Q: What does r²SCAN+rVV10 give for MoSn2O4 (space group Pbam)?
A: The ΔHf is -1.7 eV/atom.